Simulation summary

Q: What does r2SCAN give for RuMo2Se4 (ruthenium molybdenum selenide) (P-1, No. 2)?
A: The ΔHf is -0.68 eV/atom.